Calculated properties

r2SCAN+rVV10 run on ordered ZnTe0.2S0.8 (R3m) finished: ΔHf = -0.83 eV atom⁻¹
r2SCAN meta-GGA run on LaRh2B2 (Fddd) finished: ΔHf = -0.76 eV atom⁻¹
r2SCAN meta-GGA run on Hf2Ta2C3 (C2/m) finished: ΔHf = -0.89 eV atom⁻¹
r2SCAN+rVV10 run on FeSb2Se4 (C2/m) finished: ΔHf = -0.28 eV atom⁻¹
r2SCAN+rVV10 run on MgHg2Te3 (Cc) finished: ΔHf = -0.44 eV atom⁻¹
r2SCAN meta-GGA run on Ga8SnSi7O28 (P1) finished: ΔHf = -2.45 eV atom⁻¹
r2SCAN meta-GGA run on Hf4Bi3Te (P-6m2) finished: ΔHf = -0.26 eV atom⁻¹
r2SCAN meta-GGA run on Ti4TaAl3 (P4/mmm) finished: ΔHf = -0.34 eV atom⁻¹
r2SCAN meta-GGA run on half-Heusler LuPtSb finished: ΔHf = -1.31 eV atom⁻¹
r2SCAN+rVV10 run on Zr3NiO (Cmcm) finished: ΔHf = -1.43 eV atom⁻¹
r2SCAN meta-GGA run on Hf2Cr2C3 (C2/m) finished: ΔHf = -0.56 eV atom⁻¹
r2SCAN meta-GGA run on PdIn12V3O28 (P1) finished: ΔHf = -1.83 eV atom⁻¹
DFT (PBEsol) run on Sc2TiPt3 (Immm) finished: ΔHf = -1.12 eV atom⁻¹
HSE06 hybrid DFT run on ZnSnSb2 (I-42d) finished: ΔHf = -0.12 eV atom⁻¹
r2SCAN+rVV10 run on ordered CsSe0.5S0.5 (P21/c) finished: ΔHf = -1.13 eV atom⁻¹
r2SCAN+rVV10 run on InGaS3 (P61) finished: ΔHf = -0.80 eV atom⁻¹
r2SCAN meta-GGA run on gamma-TeO2 finished: ΔHf = -1.06 eV atom⁻¹ [lab value: TeO2 (P41212): formation enthalpy = -323.6 kJ/mol (298 K)]
HSE06 hybrid DFT run on Ca2Bi2Se5 (P-3m1) finished: ΔHf = -1.19 eV atom⁻¹
r2SCAN meta-GGA run on ZrCu (Cm) finished: ΔHf = -0.14 eV atom⁻¹
r2SCAN+rVV10 run on Cu4Sn7S16 (R-3m) finished: ΔHf = -0.48 eV atom⁻¹
r2SCAN meta-GGA run on orthorhombic CaZrO3 finished: ΔHf = -3.60 eV atom⁻¹ [lab value: formation enthalpy = -1765.2 kJ/mol (298 K)]
r2SCAN+U run on WMo7(P2O7)8 (P-1) finished: ΔHf = -2.34 eV atom⁻¹
r2SCAN+rVV10 run on LiPdSn2 (Fm-3m) finished: ΔHf = -0.34 eV atom⁻¹
HSE06+D3 run on Ga2BiAs (I-42d) finished: ΔHf = -0.17 eV atom⁻¹